Simulation summary

Ti5C4N [R-3m], (0001) surface, ending in half a plane of N over Ti / r2SCAN meta-GGA / outer atoms move out from slab middle (N) -0.27 Å
magnesium chromate(VI) (MgCrO4) [C2/m], (1 1 0)-oriented surface, top layer a half-occupied layer of O, then a half-occupied layer of O and Cr / r2SCAN meta-GGA / outer atoms move out from slab middle (O) 0.04 Å
(1 0 0)-oriented C15b LaMgNi4 surface, top layer a half-occupied layer of La, then 2 Ni / r2SCAN meta-GGA / outer atoms move out from slab middle (La) -0.12 Å
Ce3Al2I2 [C2/m], (20-1) surface, ending in I over Ce / r2SCAN+rVV10 / outer atoms move out from slab middle (I) 0.09 Å
(1 1 0)-oriented Zr4ON surface [I41md], top layer a half-occupied layer of ON, then 2 Zr / r2SCAN meta-GGA / outer atoms move out from slab middle (O) -0.23 Å / outer atoms move out from slab middle (N) -0.34 Å
Rh2VSn [I4/mmm], (001) surface, ending in half a plane of Rh over VSn / r2SCAN meta-GGA / outer atoms move out from slab middle (Rh) -0.33 Å
(1 1 0)-oriented cubic perovskite potassium trifluoromanganate surface, top layer a half-occupied layer of F, then KMnF / r2SCAN+U / outer atoms move out from slab middle (F) -0.48 Å
(1 0 1)-oriented HfMoSi surface [Pnma], top layer HfSi, then Hf / r2SCAN meta-GGA / outer atoms move out from slab middle (Hf) -0.19 Å / outer atoms move out from slab middle (Si) 0.03 Å
(1 0 0)-oriented NbSiP surface [P4/nmm], top layer NbSiP, then NbSiP / r2SCAN meta-GGA / outer atoms move out from slab middle (Nb) -0.17 Å / outer atoms move out from slab middle (Si) 0.07 Å / outer atoms move out from slab middle (P) -0.24 Å
CoRhAs [Pnma], (100) surface, ending in Rh over Co / r2SCAN meta-GGA / outer atoms move out from slab middle (Rh) -0.27 Å
(10-11)-oriented Ni2Pt7 surface [P-31m], top layer NiPt2, then 3 Pt / r2SCAN meta-GGA / outer atoms move out from slab middle (Pt) -0.17 Å / outer atoms move out from slab middle (Ni) -0.22 Å
(1 1 0)-oriented Ag2BeSiSe4 surface [I-4], top layer a half-occupied layer of AgBe, then Se / r2SCAN meta-GGA / outer atoms move out from slab middle (Ag) -0.71 Å / outer atoms move out from slab middle (Be) -1.25 Å
manganese aluminum (MnAl) [Pmma], (1 0 0)-oriented surface, top layer MnAl, then MnAl / r2SCAN meta-GGA / outer atoms move out from slab middle (Al) 0.13 Å / outer atoms move out from slab middle (Mn) 0.02 Å
(1 0 1)-oriented PrAsSe surface [P4/nmm], top layer Se, then As / r2SCAN meta-GGA / outer atoms move out from slab middle (Se) 0.14 Å
(0 0 1)-oriented Sr4As2O surface [I4/mmm], top layer Sr, then As / r2SCAN+rVV10 / outer atoms move out from slab middle (Sr) -0.06 Å
(1 1 0)-oriented ScTa4C4 surface [I4/m], top layer a half-occupied layer of Sc, then TaC / r2SCAN meta-GGA / outer atoms move out from slab middle (Sc) -0.02 Å
(3 1 0)-oriented Ta5Sb4 surface [I4/m], top layer Sb (out of TaSb), then Ta, Sb, Ta (out of TaSb) and Ta / r2SCAN meta-GGA / outer atoms move out from slab middle (Sb) 0.31 Å
C4H7N8NaO3 [P-1], (001) surface, ending in O over NaH / r2SCAN+rVV10 / outer atoms move out from slab middle (O) -0.06 Å
(0 0 1)-oriented Hf4CoP surface [P4/mcc], top layer a half-occupied layer of CoP, then 4 Hf / r2SCAN meta-GGA / outer atoms move out from slab middle (Co) -0.21 Å / outer atoms move out from slab middle (P) -0.30 Å
(10-10)-oriented YPt2Sn surface [P63/mmc], top layer a half-occupied layer of Sn, then YPt2 / r2SCAN meta-GGA / outer atoms move out from slab middle (Sn) 0.04 Å
(0001)-oriented AlB2-type ytterbium diboride surface, top layer a half-occupied layer of Yb, then 2 B / r2SCAN meta-GGA / outer atoms move out from slab middle (Yb) -0.09 Å
(2 0 -1)-oriented Ca2NiSn2 surface [C2/m], top layer Ca, then Ca and Sn / r2SCAN meta-GGA / outer atoms move out from slab middle (Ca) -0.16 Å
(1 1 2)-oriented La2Au4Zn3Al surface [P-4m2], top layer AuZn, then La2Au2ZnAl / r2SCAN meta-GGA / outer atoms move out from slab middle (Zn) -0.04 Å / outer atoms move out from slab middle (Au) -0.42 Å
(1 1 2)-oriented CrVO4-type indium orthophosphate surface [Cmcm], top layer O, then O and O / r2SCAN meta-GGA / outer atoms move out from slab middle (O) -0.13 Å